Calculated properties

At the MACE-MPA-0 (machine-learned potential) level, Fe5Pt2PdNi2 (P4/mmm, no. 123) (biaxially strained by +1.2% in the (100) plane) shows a mean atomic volume of 13.3 A^3/atom.
According to r2SCAN, BaOsGeO6 (P312, no. 149) has a calculated band gap of 0.20 eV.
At the SevenNet-l3i5 (machine-learned potential) level, Ba3ZnP2O (P4/mmm) shows a c44 of 7.58 GPa and a Poisson's ratio νH in the Hill approximation of 0.340.
According to r²SCAN+D3(BJ), alpha-diarsenic tritelluride (C2/m, no. 12) (sheared by +3% between the [001] and [010] axes) has an electron band mass of 0.15 m_0. Experimentally, unstrained As2Te3 (C2/m) has an electron mass of 0.36 m_e (300 K).
At the HSE06 level, Hf4Fe4Cu2Rh2AlIn3 (Fmm2) (remark: not the ground state; doubtful) shows a mean atomic volume of 16.5 A^3/atom.
According to vdW-DF-cx, CaIrPb2 (Cmcm, no. 63) has a DOS within ~0.2 eV of EF of 0.519 states/eV per atom.
According to r2SCAN, Sc5AsS4 (Immm, no. 71) has a length of lattice vector a of 3.730 Å, a b of 5.262 Å, a lattice constant c of 18.60 Å, a calculated density of 3.893 g/cc and an average nearest-neighbor distance of 2.620 Å.
At the r2SCAN level, Sc2CoGaGe (C2/m, no. 12) (ε_[100] = -1.5%, uniaxial) shows a DOS within ~0.2 eV of EF of 0.581 states/eV per atom, a strain energy Es of 1.831 meV/atom and a uniaxial tensile stress (negative in compression) of -2.313 GPa.
At the optB88-vdW level, MoSeTe (C2/m) shows a formation enthalpy of -0.25 eV/atom.
According to rev-vdW-DF2, copper gallium ditelluride (CuGaTe2) (Pm, no. 6) has a calculated density of 6.247 g/cc, an average nearest-neighbor distance of 2.664 Å, a length of lattice vector a of 4.191 Å, a b of 4.153 Å, a lattice constant c of 5.937 Å and a β (conventional cell) of 92.22 degrees. Measurements on CuGaTe2 (chalcopyrite, I-42d) find a density of 5.95 g/cm³ (298 K).
At the PET-MAD-S 1.6 (machine-learned potential) level, CaCuAs (I41md, no. 109) shows a mean atomic volume of 20.2 A^3/atom.
According to r2SCAN, SmSnO (P4/nmm, no. 129) has a DOS within ~0.2 eV of EF of 1.202 states/eV per atom, a degree of spin polarisation around EF of 72.24 % and a max. atomic spin moment ms of 5.134 Bohr magnetons.
At the r2SCAN level, Hf3Co2Pt2Si5 (Pmm2, no. 25) shows a DOS within ~0.4 eV of EF of 0.449 states/eV per atom.
At the BEEF-vdW level, Ru2PtAgAl6 (Amm2) shows a DOS within ~0.2 eV of EF of 0.156 states/eV per atom.
At the SevenNet-0 (machine-learned potential) level, TlCoCrO6 (P312, no. 149) shows a bulk modulus K of 100 GPa.
According to MACE-MPA-0 (machine-learned potential), Cd5S4Se (I4/m, no. 87) (ε_[001] = +2%, uniaxial) has a mean atomic volume of 21.6 A^3/atom.